Computed values

At the PBEsol level, neutral helium at an interstitial site in TaMnGa2 in P4/mmm, No. 123 (32-atom cell, μi = μi(pure element)) shows a defect formation enthalpy ΔHf of 3.27 eV.

According to r2SCAN, a neutral vacant boron site in AlB3N4 in P-43m, No. 215 (32-atom cell, μi = μi(pure element)) has a defect formation enthalpy ΔHf of 6.78 eV.